Formula & Space group & Case & Theory & Remark & Result \\
\hline
Ni₂Pt₅Co₂Fe(110) surface & P4/mmm & film thickness 5.7 Å & DFT-PBEsol & - & E_surf 2.55 J/m2 \\
Al₂InSb₃ & Cc & - & hybrid DFT (HSE06) & - & cell volume per atom 31.1 Å^3/atom \\
MnV₂Ti & Immm & neutral manganese vacancy defect, periodic cell with 36 atoms & hybrid DFT (HSE06) & - & density of electronic states g(E) within roughly 0.4 eV on either side of the Fermi level 0.775 states/eV per atom \\
Fe₃N₂ & Pnma & - & PET-OMat-S (machine-learned potential) & - & formation energy 0.06 eV per atom \\
Cd₅S₂Se₃ & Cm & - & BLYP+D3 & doubtful: it includes the strain energy of another functional's geometry & formation energy -0.80 eV per atom \\
GaZn₂AuCa & Fmm2 & - & r2SCAN+SOC & - & cell volume per atom 19.4 Å^3/atom \\
NiAu3 & I4/mmm & Pd substituting for Au (site 3 of 3), 8.33% Pd & DFT-PBEsol & - & electron spin polarization in an energy window around EF -6.67 %; highest spin magnetic moment among all atomic sites 0.136 μB \\
Fe₃La₂ & P-3m1 & - & MS-PBEl & doubtful: it includes the strain energy of another functional's geometry & formation energy 0.10 eV per atom \\
HfTi2N4 & Cmcm & neutral N vacancy (next to 4 Ti), 42-atom cell, from the pure elements & DFT (r2SCAN) & - & energy of formation 2.06 eV \\
GaIn₄As₄Sb(100) surface & I-4m2 & film thickness 6.5 Å & DFT (LDA) & - & E_vac − E_CBM 4.69 eV \\
Sn₄Cu₄Pd₇Ni & P-43m & - & MACE-MPA-0 (machine-learned potential) & doubtful: the cell and its end members may not have kept one structure & enthalpy of mixing ΔH_mix from the Fm-3m end members Ni₂CuSn and Pd₂CuSn 6.774 meV/atom \\
Nb2F5 & Im-3m & neutral Nb vacancy, 42-atom cell, Nb-rich & PET-MAD-S 1.6 (machine-learned potential) & - & energy of formation 4.33 eV \\